Simulation summary

When the reaction CNH* → NH* + C* on Al/Ru-terminated RuAl(110) is calculated with r²SCAN+rVV10//rev-vdW-DF2 (remark: the same calculation in rev-vdW-DF2 missed its lab check; the slab's lower magnetic state isn't used), the forward barrier Ea,fwd, referenced to the adsorbed reactant is 0.99 eV.
We ran PBE0-D3(BJ)//ωB97X-D3(BJ) on the gas-phase protolysis WBr5 + CH3CH2OH → W(CH3CH2O)Br4 + HBr (remark: the same calculation in ωB97M-V missed its lab check on transition metals' reaction enthalpies; strong spin-orbit coupling is left out) and found that its ΔHr(T = 298 K) is -43.4 kJ/mol.
We ran DD-r²SCAN + one-dimensional multiphonon theory with HSE06 coupling on a substitutional molybdenum impurity at the aluminum site (MoAl) in AlN (total magnetic moment 4 μB for q = -1 and 5 μB for q = -2) (remark: such values missed their lab check badly, and real capture can be far faster) and found that its direct multiphonon electron capture cross-section at room temperature, charge state -1 is 2.8e-17 cm².
We ran LAK on r²SCAN geometries on MgZnO2 in space group Pmc2₁ doped to 1.3×10²¹ cm⁻³ with Mo on the Mg sublattice (6.25% of sites) (ordered alloy, periodic array of neutral dopants, at the undoped r2SCAN lattice, site symmetry 1, no spin-orbit coupling) (remark: not checked against measurements; another form is close in energy, and other methods may prefer it; one dopant per cell can't show mixed charge states) and found that its free electrons per dopant is 1.
When a pair made of a substitutional nitrogen impurity at the oxygen site and a native zinc interstitial (N(O)–Zn(i)) in ZnO (charge state +1, C1 symmetry) is calculated with RPBE at r²SCAN's lattice, the average N–Zn bond length over 3 bonds to the defect N is 1.954 Å.
We ran r²SCAN ΔSCF on r²SCAN+rVV10 geometries on a surface Hf atom (bonded to 6 O, and to F of the adsorbate; 1.2 Å below the adsorbate-free surface's top heavy atom) beside reacted NF3 (split into N (on O) and 3 × F (on Hf)) on pristine (001) facet of m-HfO2 (at a coverage of 0.95/nm²) (remark: its lab check passed, but had no case like this; the surface is metastable, as it has a lower form; its calibration, in a metal, may not carry over; other products may be lower; less sure for a transition metal in a compound) and found that its Hf 4f7/2 binding energy (referenced to the vacuum level of the adsorbate-free surface, calibrated to one measured line) is 22.22 eV.
We ran DD-PBE0 on HSE06 geometries on a pair made of a substitutional lithium impurity at the magnesium site and a substitutional nitrogen impurity at the oxygen site (LiMg–NO) in MgO (charge -1, spin 1/2, about C4v symmetry, nucleus: O with 6 Mg at 2.09 to 2.15 Å, 2.97 Å from the atom with the most spin, mean of 4 alike) and found that its ¹⁷O isotropic hyperfine coupling constant is -4.99 MHz, its anisotropic ¹⁷O hyperfine coupling constant b (A∥ = a + 2b) is -2.77 MHz, its nuclear quadrupole coupling constant of ¹⁷O is -0.10 MHz and its integrated spin magnetization in the atom's Voronoi volume is 0.014 electrons.
When CH3CH(CH3)OH* → CH3CH(CH2)OH* + H* on Ir(111) precovered with 2.9 CH2CHCH2/nm² (periodic surface cell of 1.03 square nanometres) is calculated with r²SCAN+rVV10//rev-vdW-DF2 (remark: the same calculation in rev-vdW-DF2 missed its lab check on clean surfaces' barriers; the layer rearranges into a higher form than its reference, and a lower one may exist), the forward barrier Ea,fwd, referenced to the adsorbed reactant is 0.79 eV and the difference in gas-referenced transition-state energy between the covered and clean surfaces (covered − clean) is 0.57 eV.
We ran PBEsol on aluminum diffusion in the Rh lattice (remark: the same calculation in r2SCAN missed its lab check) and found that its substitutional aluminum energy relative to the most stable aluminum state there is 0.00 eV and its energy of the Al_Rh–V_Rh pair relative to the most stable Al state there is 2.01 eV.
We ran DD-PBE0 on HSE06 geometries on a pair made of a substitutional tellurium impurity at the phosphorus site and the gallium vacancy (TeP–VGa) in GaP (charge state +1, total spin 3/2, approximate point group C3v) (remark: the ground state is unsure) and found that its total spin-up minus spin-down population of the Ga atoms is 0.29 electrons, its total spin-up minus spin-down population of the P atoms is 2.54 electrons and its total spin-up minus spin-down population of the Te atoms is 0.17 electrons.
When an O atom (bonded to 2 In and 2 Zn at 2.02 to 2.24 Å) in amorphous In-Zn-O with In:Zn = 1:3 (pristine structure from quench run 6) is calculated with HSE06 on r²SCAN geometries (remark: such values missed their lab check; a learned potential made the glass), the oxygen-17 quadrupolar coupling C_Q is 2.10 MHz.
We ran r²SCAN+rVV10 on the ligand transfer F* + SnCl4 → Cl* + SnFCl3, which hands Cl to a top Zr atom (originally bonded to 6 F) on β-phase ZrF4(-111) (in-plane supercell area: 1.80 nm2) and found that its length of the Cl–Zr bond formed in the reaction, in the product geometry is 2.33 Å.
We ran HSE06 on r²SCAN geometries on an O vacancy with one H 2.8 Å away (charge 0; as H on metal; the missing O was bonded to 2 In and 1 Ga; the metals nearest to the vacant site are Ga at 1.8 Å, Ga at 2.3 Å, In at 2.4 Å, Zn at 2.5 Å and In at 2.9 Å) in amorphous In-Ga-Zn oxide (In:Ga:Zn = 4:2:3) (remark: not checked against measurements; a learned potential made the glass; it may ionize in a larger cell; this form is never the stable one in HSE06) and found that its In, Ga and H hyperfine-induced ESR width (SD of the full spectrum about its centre) is 101.7 mT, its RMS field spread σB of the whole In, Ga and H EPR hyperfine pattern about its center of gravity (largest single-nucleus contribution excluded) is 18.1 mT and its participation ratio P of the spin distribution (~170-atom cell, whole cell = 1) is 0.027.
When a Hf atom (bonded to 6 O at 2.06 to 2.19 Å; 2.5 Å from the defect's centre; 3.0 Å into the monoclinic HfO2(010) from the electrode's outer plane) at C on O's site (1.0 Å outside the electrode's outer plane) in a stack of (010)-oriented monoclinic HfO2 between two (001)-oriented TiN electrodes with O added at an areal density of 7.5 nm⁻² is calculated with r²SCAN ΔSCF (remark: atoms' shifts narrowly missed their lab check; one small model of the interface; includes a wider rearrangement of the stack; atoms move off their sites; the shift's zero is unsure by a few tenths of an eV; the frozen core made Hf's shifts 21% too large in test molecules), the BE(Hf 4f) − mean BE(Hf 4f in defect-free monoclinic HfO2(010), 3–5.5 Å from the metal) is -0.15 eV.
When gaseous Mo(C2Me2)(CO)5 (name: (2-butyne)pentacarbonylmolybdenum) is calculated with G0W0@ωB97X-D3(BJ)//ωB97X-D3(BJ) (remark: not checked against measurements), the ionisation energy of occupied level 1, counted from the highest, degenerate levels grouped is 7.4 eV, the ionisation energy of occupied level 2, counted from the highest, degenerate levels grouped is 7.9 eV, the ionisation energy of occupied level 3, counted from the highest, degenerate levels grouped is 10.8 eV, the ionisation energy of occupied level 4, counted from the highest, degenerate levels grouped is 13.4 eV, the ionisation energy of occupied level 5, counted from the highest, degenerate levels grouped is 14.1 eV and the ionisation energy of occupied level 6, counted from the highest, degenerate levels grouped is 14.9 eV.
When an O atom (bonded to 3 Ga at 1.86 to 1.99 Å) in amorphous Ga-Zn-O with Ga:Zn = 1:1 (pristine structure from quench run 6) is calculated with r2SCAN (remark: such values missed their lab check; a learned potential made the glass), the oxygen-17 quadrupolar coupling C_Q is 5.66 MHz and the asymmetry ηQ of the quadrupole coupling tensor is 0.45.
When a Ga atom (bonded to 4 O; 3.89 Å from the defect) at an O vacancy holding one H (charge -1; as H on metal; the missing O was bonded to 2 In and 1 Zn; nearest metals In at 1.8 Å, In at 1.9 Å, Zn at 2.2 Å, Ga at 3.3 Å and Zn at 3.5 Å) in a-InGaZnO4 (cooling rate 3 K/ps) is calculated with LAK on r²SCAN geometries (remark: such values missed their lab check; a learned potential made the glass; it may ionize in a larger cell; metals trap two of the electrons, and in HSE06 such forms are almost never as stable as charge +1), the ⁷¹Ga quadrupolar coupling constant C_Q is -9.0 MHz.
When diffusion of the interstitial H along the coincidence interface of Al3Sc(111) with two sheets of graphene (supercell with 3:16 surface unit cells, rotation angle 30°, in-plane strains in graphene of 1.8% and 1.8%) is calculated with rev-vdW-DF2 (remark: the same calculation in r2SCAN missed its lab check; an idealized interface), the energy change on moving the defect from bulk Al3Sc to the boundary (negative if energetically favourable) is -1.10 eV.
We ran r2SCAN on Pb on Si's site in HfSiO4 [I41/amd] (remark: this charge state isn't settled) and found that its lead Bader net charge at a total defect charge of +3 is 2.12 e, its lead Bader net charge at a total defect charge of 0 is 2.13 e, its lead Bader net charge at a total defect charge of -1 is 1.66 e and its lead Bader net charge at a total defect charge of -2 is 1.33 e.
We ran r2SCAN on Si/Sn co-substituted Pca2₁ HfO2 (Si on 3.12% of cation sites, Sn on 3.12% of cation sites) (stress-free, single Hf30SiSnO64 special quasirandom structure, collective polarization reversal through the Pbcm intermediate with oxygen crossing the cation planes) (remark: not checked against measurements) and found that its polarization reversal barrier is 192.9 meV per formula unit, its ΔE between final and initial polarization states, E_final − E_initial, with dopants kept on their original sites is 1.8 meV per formula unit and its spontaneous polarization Ps (half the switched charge along c) is 76.6 μC/cm2.
When the reaction Si-C + H2S → Si-SH + H-C of one molecule with one Si-C bond in amorphous SiOCN with 11 at.% H (Si40O40N18C10H14 model) (at one 2.03 Å bond picked for a low transition state, with the attacked Si bonded to 1 O, 1 N and 2 C, and the leaving C to 4 Si at angles of 99°, 115° and 116° to the bond, in the product) is calculated with r²SCAN+rVV10 (remark: the glass is a bond-switching model), the QTAIM charge of the attacked Si center is 2.90 e, the QTAIM charge of the leaving C atom is -2.19 e, the net Bader charge on the reacting molecule's S is -0.59 e and the partial charge (Bader) on the transferred H is 0.09 e.
We ran ωB97X-D3(BJ) on the transition state for gas-phase ligand exchange between SiHCl3 and GeH4 to give SiH2Cl2 and GeH3Cl (singlet PES) and found that its breaking Si–Cl bond length is 2.39 Å, its order of the breaking silicon-chlorine bond from Mayer analysis is 0.63, its breaking Ge–H bond length is 1.77 Å, its order of the breaking germanium-hydrogen bond from Mayer analysis is 0.36, its d(Si–H) of the forming bond is 1.56 Å and its MBO of the forming Si–H bond is 0.57.
We ran r2SCAN on P on a Si site at the Si-terminated NiSi2(111)/Ti-terminated TiN(111) coincidence interface (1 solute per 0.88 nm², 7:12 surface unit cell match, twist angle 10.9°, TiN strain -2.8% and -2.8%) (remark: not checked against measurements; an idealized interface, with no sites tried inside the TiN) and found that its energy of the solute at its most stable segregation site minus that on a substitutional site in bulk NiSi2 is -0.92 eV.
We ran r²SCAN + Landauer transport on cobalt at the Σ17 (410)[001] symmetric tilt grain boundary in fcc copper (Cu-site substitution, solute areal density 1.26 nm⁻²) (remark: this method missed its lab check on pure metals' clean boundaries; the functionals differ widely on the added resistance; what a magnetic solute adds depends strongly on the functional; may not be converged) and found that its spin-resolved specific resistance (spin up) is 0.257 fΩ m² and its RA_↓ is 0.284 fΩ m².
When an O atom (bonded to 1 In, 1 Ga and 2 Zn; 3.54 Å from the defect) at an O vacancy with one H 3.3 Å away (charge -1; as H on metal; the missing O was bonded to 2 In and 2 Zn; the metals nearest to the vacant site are In at 1.6 Å, Zn at 1.8 Å, Zn at 2.0 Å, Zn at 2.3 Å and Zn at 3.6 Å) in amorphous In-Ga-Zn-O (In:Ga:Zn = 5:1:6) is calculated with r2SCAN (remark: such values missed their lab check; a learned potential made the glass; it may ionize in a larger cell; metals trap two of the electrons, and in HSE06 such forms are almost never as stable as charge +1), the oxygen-17 quadrupolar coupling C_Q is 1.72 MHz and the asymmetry ηQ of the quadrupole coupling tensor is 0.73.
We ran DD-PBE0 on HSE06 geometries on Ge on Al's site next to Ge on Al's site in alpha-Al2O3 [R-3c] (charge +1, spin 1/2, about C3 symmetry, nucleus: O with 2 Al at 1.85 to 1.88 Å and 1 Ge at 1.93 Å, 2.25 Å from the atom with the most spin, mean of 3 alike) (remark: this charge is never the stable one; the sign means little, as η is near 1) and found that its nuclear quadrupole coupling constant of ¹⁷O is 3.30 MHz.
We ran r2SCAN on an O atom (bonded to 3 In; to 3 In and 1 Ga without the defect; 2.59 Å from the defect) at interstitial H (charge -1; as a hydroxyl; nearest metals Ga at 2.3 Å, In at 2.5 Å, In at 2.5 Å, In at 2.8 Å and Ga at 3.1 Å) in amorphous In-Ga-O with In:Ga = 1:2 (remark: such values missed their lab check; a learned potential made the glass; metals trap two of the electrons, and in HSE06 such forms are almost never as stable as charge +1; includes a lasting rearrangement of the glass) and found that its oxygen-17 quadrupolar coupling C_Q is 4.68 MHz and its asymmetry ηQ of the quadrupole coupling tensor is 0.53.
When the aqueous-phase H2SO5 oxidation of the Si-Si bond in SiH2-Si on a silicon (100) surface modeled by an edge of a ten-atom silicon cage with H termination (one-step oxidation by 1 molar preassociated etchant with 3 added explicit waters) is calculated with ωB97M-V/C-PCM//B3LYP-D4 (remark: this method missed its lab check; the change with temperature is unreliable; another saddle is lower in this method), the log10 of the pseudo-first-order Eyring rate constant per bond in s⁻¹ at 80 °C and 1 mol/L preassociated etchant is -13.1 and the log10 of the pseudo-first-order Eyring rate constant per bond in s⁻¹ at 130 °C and 1 mol/L preassociated etchant is -11.1.
When a SnSSe (S-Sn-Se from the bottom) on PtSe2 bilayer with the PtSe2 layer on AbC and the SnSSe layer on CbA sites (stacking order: bottom → top, anions: uppercase, in-plane lattices: strained to match) is calculated with LDA (remark: not checked against measurements; rough, as the gap is nearly or fully closed), the energy referenced to the AbC AcB stacking order is 78.93 meV per unit cell, the interlayer separation measured between the facing planes of atoms is 3.575 Å and the change in electrostatic potential from the bottom vacuum to the top vacuum is 302.9 mV.
We ran RPBE on RuO2 [P4_2/mnm] (rutile-type, pulled along [001] with all other stress components at zero) (remark: past the first instability in r2SCAN) and found that its true stress σ at a tensile strain of 15% is 43.2 GPa, its true stress σ at a tensile strain of 17.5% is 45.2 GPa, its true stress σ at a tensile strain of 18.9% is 45.8 GPa, its true stress σ at a tensile strain of 20% is 45.5 GPa, its true stress σ at a tensile strain of 21.2% is 44.0 GPa and its true stress σ at a tensile strain of 22.5% is 41.5 GPa.
When Ga_Sc in ScSi(010) (Sc termination, depth 2.6 Å) (setting with b > a > c) is calculated with r²SCAN+rVV10 on rescaled rev-vdW-DF2 geometries (remark: the same calculation in rev-vdW-DF2 missed its lab check on pure metals; run without spin, though it may be magnetic), the substitutional impurity formation energy (μ_Ga set by gaseous GaH3 minus 3/2 H2, μ_Sc by bulk solid Sc) is 1.55 eV.
When Mg at the Rh/β-Si3N4 coincidence phase boundary, (111) plane of Rh against (0001) plane of β-Si3N4 (1 solute per 1.56 nm², 25:3 surface unit cell match, twist angle 30°, Si3N4 strain 2% and 2%) is calculated with PBEsol (remark: not checked against measurements; an idealized interface, with no sites tried inside the Si3N4), the solute segregation energy to the lowest-energy site from a substitutional site in bulk Rh (negative if bound) is -0.97 eV.